formula  space group  system  functional  remark  result
wurtzite AlN  P63mc  Ga on Al's site next to S on N's site, in its lowest form at each charge  DD-r²SCAN  not checked against measurements  lowest principal value of the elastic dipole (positive if it expands the crystal) (charge +1, Fermi level at the valence band top) 15.1 eV; middle principal value of the elastic dipole (positive if it expands the crystal) (charge +1, Fermi level at the valence band top) 15.8 eV; highest principal value of the elastic dipole (positive if it expands the crystal) (charge +1, Fermi level at the valence band top) 24.4 eV
amorphous In-Ga oxide (In:Ga = 1:2)  -  In atom (with a share of the trapped electrons; neighbours O at 2.12, 2.18, 2.20 and 2.26 Å; nearest metal In at 2.92 Å; 3.71 Å from the defect) at interstitial H (charge -1; as a hydroxyl; nearest metals In at 2.5 Å, In at 2.5 Å, In at 2.5 Å, Ga at 2.9 Å and Ga at 3.1 Å)  LAK ΔSCF on r²SCAN geometries  not checked against measurements; a learned potential made the glass; metals trap two of the electrons, and in HSE06 such forms are almost never as stable as charge +1; includes a lasting rearrangement of the glass; without the cell's charged background, about 0.2 eV higher per unit of positive charge  core-level In 3d binding-energy shift (relative to its element's mean in the defect-free film) -0.32 eV
baddeleyite (ZrO₂)  -  pair made of a Cl substitutional on O and a N substitutional on O, net charge -1, electron spin 1/2, host O sites with 4 bonds to Zr averaging 2.21 Å and 3 averaging 2.09 Å, symmetry close to C1  hybrid DFT (HSE06)  -  net spin on all the Cl atoms 0.01 electrons; net spin on all the N atoms 0.00 electrons; net spin on all the O atoms 0.28 electrons; net spin on all the Zr atoms 0.71 electrons
orthorhombic-phase Hf₀.₅Zr₀.₅O₂ layer contacted on both sides by tungsten (001)  -  W atom (bonded to 1 N at 1.90 Å and 9 W at 2.66 to 3.40 Å; bonded to the added N; in the electrode's outer plane that the polarization points away from) at N on O's site (1.8 Å into the orthorhombic Hf0.5Zr0.5O2 from the electrode's outer plane that the polarization points away from) in a stack  DFT (r2SCAN)  one small model of the interface  Bader charge of W (ground state) 0.43 e
gas-phase dissociative ionization e⁻ + B(iPr)3 → B(iPr)2 + iPr⁺ + 2 e⁻  -  -  r²SCAN-D4//ωB97X-D3(BJ)  not checked against measurements  thermochemical threshold energy at 0 K 11.10 eV
monoclinic (P21/c) HfO2 with Sc on 6.25% of the cation sites and V on 6.25% of the cation sites  -  stress-free, one quasi-random Hf28Sc2V2O64 cell  r²SCAN+rVV10  -  effective coordination number of Sc 6.2; mean bond length of Sc 2.132 Å; effective coordination number of Hf 6.6; mean bond length of Hf 2.119 Å; effective coordination number of V 4.5; mean bond length of V 1.840 Å
hydrogen interstitial (H_i) in amorphous In-Ge oxide with In:Ge = 5:1  -  155-atom model no. 5  HISS + transition-state theory with r²SCAN prefactors  a learned potential made the glass; the activation energy is too high, to judge by measurements on In-Ga-Zn oxides  activation energy of the defect's diffusivity (charge +1, 100 to 400 °C) 1.26 eV; log10 of the diffusivity's Arrhenius prefactor in cm²/s (charge +1, 100 to 400 °C) -2.1
amorphous In-Ga mixed oxide with a molar In-to-Ga ratio of 1:5  -  O atom (neighbours Ga at 1.81 Å (which has 4 O), In at 2.15 Å (6 O), In at 2.15 Å (6 O)), pristine structure from quench run 5, 1 eV line broadening, absolute energy scale set by the measured peak of ZnO  LAK with a full core hole on r²SCAN geometries  such values missed their lab check; a learned potential made the glass  onset of the O K-edge absorption (where the cross-section reaches 0.25 Mb) 532.23 eV; centroid of the O K-edge absorption (over 528 to 548 eV) 538.32 eV; peak energy of the O K-edge absorption (1st of 2 peaks) 533.6 eV; peak energy of the O K-edge absorption (2nd of 2 peaks) 539.7 eV
SiH₄* + Cl* ⟶ SiH₃* + HCl* over the Si-terminated tetragonal-phase WSi₂(112) slab precovered with 8.0 Cl atoms per nm²  -  lateral cell area: 1.24 nm²  harmonic transition-state theory on RPBE//rev-vdW-DF2  the surface itself rearranges; the layer rearranges into a lower form than its reference; the layer has a lower arrangement that the search missed; the barrier may be too high, as the path starts above the reactants' lowest state; the layer rearranges into a higher form than its reference, and a lower one may exist; may include a further rebuilding of the surface  log10 of the forward rate constant in s⁻¹ (200 °C, per site at unit coverages) -17.3; log10 of the forward rate constant in s⁻¹ (300 °C, per site at unit coverages) -12.3; log10 of the forward rate constant in s⁻¹ (400 °C, per site at unit coverages) -8.8
Hg-doped GaSb (F-43m, 5.5×10²⁰ cm⁻³, 3.12% of Ga sites substituted)  -  periodic doping with neutral atoms, cell held at the pristine r2SCAN+rVV10 size and shape  DFT (r2SCAN)  the same calculation in HSE06 missed its lab check  change from spin-orbit coupling in the optical effective mass (undoped host with as many holes in rigid bands) 27 %
MoF₆ adsorbed on F-precovered Mo(321) with 10.8 F atoms per nm²  -  lateral cell area: 1.11 nm²  rev-vdW-DF2  it may split as it lands  shortest bond from adsorbate F to surface Mo 2.38 Å; longest Mo-F bond length within the adsorbate 2.06 Å
a shorted capacitor of polar (Pca21) HfO2 (111) between Au(111) electrodes  -  6 cation planes thick, fcc Au strained to fit the film, abrupt single-domain model, polarization counted from cubic fluorite  LDA on r²SCAN+rVV10 geometries  the same calculation in r2SCAN+rVV10 missed its lab check; the electrode is strained by up to 7.7%; an electrode reconstructed; includes any change in the interface's bonding  change in the electron barrier on polarization switching (pointing away from the electrode minus toward it) 0.51 eV
polar Pca2₁ phase of HfO₂ with 6.25 cat.% La and compensating vacancies on 1.56% of O sites  -  +1% biaxially strained (001) film, disorder represented by a single Hf₃₀La₂O₆₃ SQS, concerted polarization flip along the tetragonal pathway  HSE06 on r²SCAN+rVV10 geometries  the tetragonal structure is no minimum here, so the path may pass by others  calculated band gap (at the transition state) 5.11 eV
gaseous CrCpF⁻  -  sextet, anion of: (cyclopentadienyl)fluorochromium  ωB97X-D3(BJ)  -  shortest Cr-C distance (center to ligand) 2.387 Å; longest Cr-C distance (center to ligand) 2.727 Å; Cr-F distance 1.920 Å; Cp-Cr-F angle 144 degrees
C1 N4 Si2  Aea2, no. 41  Cr substitutional on C, chemical potentials referenced to the elemental phases  hybrid DFT (HSE06)  a hybrid suits this metal reservoir poorly; not checked against measurements  formation energy with Fermi level at valence band top (charge -2) 10.53 eV; formation energy with Fermi level at valence band top (charge -4) 21.86 eV
amorphous InGaZnO4  -  reaction In-O + HCl → In-Cl + H-O of one molecule with one In-O bond, at one 2.15 Å bond picked as typical, with the attacked In bonded to 5 O, and the leaving O to 1 Ga, 1 Zn and 2 In at angles of 105°, 106° and 120° to the bond  r²SCAN+rVV10  this method missed its lab check on reaction energies; a learned potential made the glass; other bonds change too; the search is unsure in glasses with a metal; the molecule falls apart with no barrier  free energy of reaction (each gas at 1 bar, 25 °C) 1.50 eV; free energy of reaction (each gas at 1 bar, 400 °C) 2.11 eV; free energy of reaction (each gas at 1 bar, 900 °C) 2.90 eV
gas-phase ligand exchange between WO(CH₃)₃F and Al(CH₃)₃ to form WO(CH₃)₄ and Al(CH₃)₂F  -  -  ωB97M-V//ωB97X-D3(BJ)  not checked against measurements; a lower saddle may exist  transition-state enthalpy at 298 K (relative to the separated reactants, singlet path, step 2 of 2) -29.5 kJ/mol
sublimation Hf2(C6H15NSi)2(NMe2)4(s) → Hf2(C6H15NSi)2(NMe2)4(g) (C6H15NSi has SMILES CC(C)(C)[Si](C)(C)[N-2])  -  molecular crystal, space group P21/c, Z = 2 in the primitive cell  rev-vdW-DF2  this method missed its lab check on differences between like compounds  change in zero-point energy on sublimation -4.0 kJ/mol
hydroxylated α-Al₂O₃(0001) slab bearing 15.3 bridge-bonded OH per nm²  -  etch step *Al + *OH + HF(g) + HF(g) → *Al-F + HF(g) + H2O(g) (HF turning OH into H2O, with a second HF as the proton's relay), A = 1.37 nm² per surface cell  r²SCAN+rVV10  the saddle covers only a later part of the step  Bader charge of the reacting O atom at the transition state -1.41 e
bilayer of GaSe-type GaInS2 (S-In-Ga-S from the bottom) on GaSe in AbbA CaaC stacking  -  atomic planes listed from the bottom, A/B/C for anions, layers strained to share one in-plane unit cell  HSE06 on r²SCAN+rVV10 geometries  not checked against measurements  calculated band gap 1.97 eV
a-La₂Si₂O₇  -  one Kr atom  rev-vdW-DF2 on r²SCAN+rVV10 geometries  not checked against measurements; a learned potential made the glass; in some cells a lower path may be missing, or the top is approximate, as no saddle converged, or what the saddle joins is unconfirmed, or one of the path's saddles is unconfirmed, so the barrier may be too low, or the energy may include a settling of the glass, or the gas only turns or shifts at the saddle, or counted from a lower form of the glass  barrier to diffusion (highest point of the easiest path through the glass, relative to the lowest site, median over 5 cells) 2.87 eV
P63mc GaN containing 1.2×10²¹ cm⁻³ of Al_Ga substitutional defects (2.78% of Ga sites)  -  periodic dopants in the neutral charge state, lattice vectors of the r2SCAN-relaxed undoped host, spin-orbit effects omitted  LAK on r²SCAN geometries  the same calculation in HSE06 missed its lab check  calculated change in the band gap on doping (between the host-like band edges) 0.046 eV
Mg/Ir(111) (single adatom)  -  -  RPBE  the same calculation in r2SCAN+rVV10 missed its lab check on barriers  hopping diffusion barrier in the easiest direction 0.110 eV
Al2 As1 Sb1  P4̄m2, no. 115  Te substitutional on As, ordered alloy, under the most favorable growth conditions for the defect, Δμ_Te = -0.88 eV and Δμ_As = -1.22 eV relative to the elemental phases  r²SCAN+rVV10 with HSE06 band edges + a hydrogenic model with r²SCAN's band mass  not checked against measurements  formation energy with Fermi level at valence band top (charge 0) 0.55 eV
dissociation of adsorbed SiBr₂N(CH₃)₂ into adsorbed SiBrN(CH₃)₂ and Br on Si/Ti-terminated C54 TiSi₂(131) (a < b < c setting)  -  -  rev-vdW-DF2  the path may not begin at the reactant's pose  Si-Br distance in the transition state (breaking bond) 2.79 Å; magnitude of the transition state's imaginary frequency (rigid slab) 41 cm-1; net Bader charge on the adsorbate in the transition state -0.75 e; zero-point correction to the forward barrier 0.02 eV
S diffusing along the Σ11 (113)[11̄0] STGB of fcc Ag  -  -  RPBE  the same calculation in r2SCAN missed its lab check  segregation energy from its most stable site in bulk Ag (negative if bound) -0.08 eV
amorphous indium gallium zinc oxide with an atomic ratio of In:Ga:Zn = 1:3:2  -  Ga atom (neighbours O at 1.86, 1.88 and 2.01 Å; nearest metal Zn at 2.61 Å; 2.84 Å from the defect) with the most spin in its sphere at an O vacancy holding one H (charge 0; as H on metal; the missing O was bonded to 1 In and 2 Ga; nearest metals Ga at 1.7 Å, In at 2.2 Å, Ga at 2.8 Å, Ga at 2.8 Å and Ga at 3.3 Å)  LAK on r²SCAN geometries  a learned potential made the glass; this form is never the stable one in HSE06  net s spin on the atom (in its PAW sphere) 0.181 electrons; net p spin on the atom (in its PAW sphere) 0.119 electrons; net d spin on the atom (in its PAW sphere) 0.000 electrons
adsorbed Pd cluster of size n = 2 on Rh(111)  -  lowest-energy structure lying parallel to the surface  DFT-PBEsol  -  shortest Pd-Pd distance within the cluster 2.68 Å; shortest distance to a surface Rh atom 2.55 Å; net Bader charge on the cluster -0.08 e; net Hirshfeld spin moment on the cluster 0.0 μB; adhesion energy against the free cluster frozen in this shape (positive if bound) 6.43 eV
V_S–NH complex near the a-Al₂O₃/monolayer MoS₂ interface  -  d = 1.5 Å from interface 1 into ML MoS₂  TASK  one site in one model; shallow levels aren't counted; the passivant doesn't stay bonded at the defect  stable charge with the Fermi level at the VBM of monolayer MoS2 2 e; stable charge with the Fermi level at the CBM of monolayer MoS2 0.00 e
intermediate formed when SnCl₂ undergoes gas-phase ligand exchange with AlH(CH₃)₂ to yield SnHCl and Al(CH₃)₂Cl  -  spin multiplicity 1, containing both the breaking and the forming bonds  ωB97M-V//ωB97X-D3(BJ)  not checked against measurements  enthalpy at 298 K relative to the separated reactants -136.3 kJ/mol
O vacancy with added NH near the interface of SiO2 on the polar faces of 4H-SiC (model 3)  -  depth 0.8 Å in a-SiO₂ from interface 1, on Si-face 4H-SiC (0001)  hybrid DFT (HSE06)  one site in one model; shallow levels aren't counted  stable charge across the gap of 4H-SiC 0.00 e
diamond cubic Si  -  pair made of substitutional Al and substitutional B, spin magnetic moments of 1 and 0 μB in charge states -1 and -2, respectively  DD-r²SCAN  the pair isn't bound at some charges; from an extrapolated curve; such values missed their lab check  relaxation energy (charge -1, from the geometry of charge -2) 0.11 eV; Huang Rhys factor (charge -1, from the geometry of charge -2) 3.4